Calculated properties

HSE06 on r²SCAN+rVV10 geometries predicts that 2H-MoS2 (P63/mmc) with Br on 6.25% of the S sites (2.3×10²¹ cm⁻³) (bulk layered crystal, periodic array of neutral dopants, at the undoped r2SCAN+rVV10 lattice, no spin-orbit coupling) (remark: this method missed its lab check) has a rigid-band optical mass m*_opt along c of the undoped crystal at matched electron density of 1.24 mₑ and an optical effective mass for E ⊥ c (pure host, rigid bands, equal electron count) of 0.636 mₑ. LAK on r²SCAN geometries gives R3m InGaZnO4 with Ge substituted for 6.25% of the Zn atoms (7.7×10²⁰ cm⁻³) (Ga and Zn on separate crystal planes, periodically arranged neutral dopants, cell fixed to the undoped r2SCAN one, spin-orbit interaction omitted) (remark: the same calculation in HSE06 missed its lab check) a rigid-band optical mass m*_opt along c of the undoped crystal at matched electron density of 0.604 mₑ and an optical effective mass for E ⊥ c (pure host, rigid bands, equal electron count) of 0.456 mₑ. TASK on r²SCAN geometries predicts that R3m InGaZnO4 with Si substituted for 6.25% of the In atoms (7.7×10²⁰ cm⁻³) (Ga and Zn on separate crystal planes, periodically arranged neutral dopants, cell fixed to the undoped r2SCAN one, spin-orbit interaction omitted) (remark: the same calculation in HSE06 missed its lab check) has a rigid-band optical mass m*_opt along c of the undoped crystal at matched electron density of 0.414 mₑ and an optical effective mass for E ⊥ c (pure host, rigid bands, equal electron count) of 0.396 mₑ. LAK on r²SCAN geometries gives bulk SnO2 (P42/mnm) in which As substitutes for 6.25 mol% of the Sn (dopant density 1.7×10²¹ cm⁻³) (neutral dopants in a periodic supercell, undoped r2SCAN lattice parameters, without SOC) (remark: the same calculation in HSE06 missed its lab check) a rigid-band optical mass m*_opt along c of the undoped crystal at matched electron density of 0.397 mₑ and an optical effective mass for E ⊥ c (pure host, rigid bands, equal electron count) of 0.489 mₑ. TASK on r²SCAN+rVV10 geometries gives 2H-MoS2 (space group P63/mmc) doped with 2.3×10²¹ cm⁻³ phosphorus occupying 6.25% of the sulfur sites (layered bulk, periodic dopants (q = 0), undoped r2SCAN+rVV10 cell, w/o SOC) (remark: the same calculation in HSE06 missed its lab check) an optical effective mass along c of the undoped host in the rigid-band approximation at the same hole concentration of 1.17 mₑ and a m_opt,⊥c of the pristine host under rigid-band hole doping to the same carrier concentration of 0.853 mₑ. r²SCAN on r²SCAN+rVV10 geometries gives Ta-substituted 2H-WSe2 (P63/mmc, 3.12% of W replaced, N_Ta = 5.0×10²⁰ cm⁻³) (layered bulk, periodic dopants (q = 0), undoped r2SCAN+rVV10 cell, w/o SOC) (remark: the same calculation in HSE06 missed its lab check) an optical effective mass along c of the undoped host in the rigid-band approximation at the same hole concentration of 1.22 mₑ and a m_opt,⊥c of the pristine host under rigid-band hole doping to the same carrier concentration of 0.778 mₑ. DFT (r2SCAN) predicts that N-site-doped GaN (P63mc, [Te]/([Te]+[N]) = 2.78%, N_Te = 1.2×10²¹ cm⁻³) (neutral dopants in a periodic supercell, undoped r2SCAN lattice parameters, without SOC) (remark: the same calculation in HSE06 missed its lab check) has a rigid-band optical mass m*_opt along c of the undoped crystal at matched electron density of 0.429 mₑ and an optical effective mass for E ⊥ c (pure host, rigid bands, equal electron count) of 0.482 mₑ. TASK on r²SCAN geometries predicts that Si3Ge (P-4m2) with Ga on 2.08% of the Si sites (7.5×10²⁰ cm⁻³) (ordered alloy, periodic array of neutral dopants, site beside 2 Si and 2 Ge, at the undoped r2SCAN lattice, site symmetry mm2, no spin-orbit coupling) (remark: the same calculation in HSE06 missed its lab check; another form is close in energy, and other methods may prefer it) has an optical effective mass along c of the undoped host in the rigid-band approximation at the same hole concentration of 0.314 mₑ and a m_opt,⊥c of the pristine host under rigid-band hole doping to the same carrier concentration of 0.315 mₑ. DFT (r2SCAN) gives R3m InGaZnO4 with W substituted for 6.25% of the In atoms (7.7×10²⁰ cm⁻³) (crystal with Ga and Zn in separate layers, periodic array of neutral dopants, at the undoped r2SCAN lattice, site symmetry 3m, no spin-orbit coupling) (remark: the same calculation in HSE06 missed its lab check; dopant states pin the Fermi level, so the carrier count is an estimate) a rigid-band optical mass m*_opt along c of the undoped crystal at matched electron density of 0.341 mₑ and an optical effective mass for E ⊥ c (pure host, rigid bands, equal electron count) of 0.342 mₑ. DFT (r2SCAN) predicts that O-site-doped ZnO (P63mc, [I]/([I]+[O]) = 2.78%, N_I = 1.2×10²¹ cm⁻³) (neutral dopants in a periodic supercell, undoped r2SCAN lattice parameters, without SOC) (remark: the same calculation in HSE06 missed its lab check) has a rigid-band optical mass m*_opt along c of the undoped crystal at matched electron density of 0.457 mₑ and an optical effective mass for E ⊥ c (pure host, rigid bands, equal electron count) of 0.477 mₑ. r²SCAN on r²SCAN+rVV10 geometries predicts that P-substituted 2H-MoSe2 (P63/mmc, 1.56% of Se replaced, N_P = 5.0×10²⁰ cm⁻³) (layered bulk, periodic dopants (q = 0), undoped r2SCAN+rVV10 cell, w/o SOC) (remark: the same calculation in HSE06 missed its lab check) has an optical effective mass along c of the undoped host in the rigid-band approximation at the same hole concentration of 1.41 mₑ and a m_opt,⊥c of the pristine host under rigid-band hole doping to the same carrier concentration of 0.870 mₑ. TASK on r²SCAN geometries predicts that ZnO in the P63mc structure containing 5.9×10²⁰ germanium impurities per cubic centimeter on 1.39% of the zinc lattice positions (neutral dopants in a periodic supercell, undoped r2SCAN lattice parameters, without SOC) (remark: the same calculation in HSE06 missed its lab check) has a rigid-band optical mass m*_opt along c of the undoped crystal at matched electron density of 0.447 mₑ and an optical effective mass for E ⊥ c (pure host, rigid bands, equal electron count) of 0.467 mₑ. HSE06 on r²SCAN geometries predicts that bulk SnO2 (P42/mnm) in which H substitutes for 3.12 mol% of the O (dopant density 1.7×10²¹ cm⁻³) (neutral dopants in a periodic supercell, undoped r2SCAN lattice parameters, without SOC) (remark: this method missed its lab check) has a rigid-band optical mass m*_opt along c of the undoped crystal at matched electron density of 0.376 mₑ and an optical effective mass for E ⊥ c (pure host, rigid bands, equal electron count) of 0.463 mₑ. LAK on r²SCAN geometries predicts that hexagonal SiC (4H, P6₃mc) containing 3.8×10²⁰ B atoms/cm³ in place of 0.781% of the Si atoms (neutral dopant in a periodic supercell, hexagonal site with 4 C neighbors, undoped r2SCAN lattice parameters, 3m site symmetry, without SOC) (remark: the same calculation in HSE06 missed its lab check; another form is close in energy, and other methods may prefer it) has an optical effective mass along c of the undoped host in the rigid-band approximation at the same hole concentration of 1.18 mₑ and a m_opt,⊥c of the pristine host under rigid-band hole doping to the same carrier concentration of 1.17 mₑ. TASK on r²SCAN geometries gives heavily doped InGaZnO4 (R3m) in which 3.1×10²¹ zirconium atoms per cm³ replace 25% of the gallium atoms (Ga and Zn on separate crystal planes, periodically arranged neutral dopants, cell fixed to the undoped r2SCAN one, spin-orbit interaction omitted) (remark: the same calculation in HSE06 missed its lab check) a rigid-band optical mass m*_opt along c of the undoped crystal at matched electron density of 1.07 mₑ and an optical effective mass for E ⊥ c (pure host, rigid bands, equal electron count) of 0.549 mₑ. TASK on r²SCAN geometries gives O-site-doped ZnO (P63mc, [H]/([H]+[O]) = 6.25%, N_H = 2.6×10²¹ cm⁻³) (periodic doping, neutral charge state, lattice vectors held at pristine r2SCAN values, 3m symmetry at the dopant, SOC off) (remark: the same calculation in HSE06 missed its lab check; another form is close in energy, and other methods may prefer it) a rigid-band optical mass m*_opt along c of the undoped crystal at matched electron density of 0.545 mₑ and an optical effective mass for E ⊥ c (pure host, rigid bands, equal electron count) of 0.567 mₑ.